First-principles data

- VAu3O4 (space group C2/c): PBE+U energy of formation -1.05 eV per atom
- LN-type TiZnO3: SevenNet-l3i5 (machine-learned potential) energy of formation -2.36 eV per atom [measured: TiZnO3 (R-3): formation enthalpy -309.1 kcal/mol, or -2.681 eV/atom (298 K)]
- ordered W0.5Mo0.5O3 (space group Pmc2_1): rVV10 energy of formation -2.18 eV per atom
- Cs2PdAs2 (space group Cmcm): DFT-PBEsol energy of formation -0.52 eV per atom
- InGe2TaO6 (space group P4/mmm): MACE-MPA-0 (machine-learned potential) energy of formation -1.62 eV per atom
- Ti2TaBa3O9 (space group Cmmm): WC (remark: doubtful: it includes the strain energy of another functional's geometry) energy of formation -3.31 eV per atom
- Al6Se7 (space group P2_1/m): DFT (LDA) (remark: doubtful: it includes the strain energy of another functional's geometry) energy of formation -0.67 eV per atom
- ordered MgCl1.5Br0.5 (space group P3m1): DFT (LDA) energy of formation -2.14 eV per atom
- Pd2Pt2GeSi3 (space group Pm): optB86b-vdW (remark: doubtful: it includes the strain energy of another functional's geometry) energy of formation -0.54 eV per atom
- Sb2MnFeO6 (space group R3): DFT-PBEsol (remark: not the ground state; doubtful) energy of formation -1.36 eV per atom
- LaAu (space group Pm-3m): DFT (LDA) energy of formation -0.73 eV per atom
- LiLaTiNbO6 (space group F-43m): DFT-PBE (remark: doubtful: it includes the strain energy of another functional's geometry) energy of formation -2.86 eV per atom
- GeSnSTe (space group P4/mmm): DFT (r2SCAN) energy of formation -0.04 eV per atom
- PtSe (space group P4_2/mmc): SCAN energy of formation -0.40 eV per atom
- Sb2Sr2CaCu2O8 (space group I4/mmm): DFT (r2SCAN) (remark: doubtful: it includes the strain energy of another functional's geometry) energy of formation -1.79 eV per atom
- NaCs5Se3 (space group P-62m): DFT-PBE energy of formation -0.96 eV per atom
- In2GaAlN4 (space group Cm): DFT (r2SCAN) (remark: doubtful: it includes the strain energy of another functional's geometry) energy of formation -0.53 eV per atom
- BiSe2 (space group Pa-3): SCAN (remark: doubtful: it includes the strain energy of another functional's geometry) energy of formation 0.01 eV per atom
- GeCPb6 (space group Cm): LAK (remark: doubtful: it includes the strain energy of another functional's geometry) energy of formation 0.42 eV per atom
- Li6CSe (space group P-6m2): DFT-PBEsol energy of formation -0.25 eV per atom
- Mg2Cd2SiGeO8 (space group Imm2): MACE-MPA-0 (machine-learned potential) energy of formation -2.13 eV per atom
- zincblende AlP (space group F-43m): DFT-PBE energy of formation -0.63 eV per atom [measured: formation enthalpy -166.5 kJ/mol (single crystal, 298 K)]
- AlGa2BAs4 (space group Pm): DFT-PBEsol energy of formation -0.14 eV per atom
- CaYbMg4Bi4 (space group C2/m): DFT-PBEsol energy of formation -0.58 eV per atom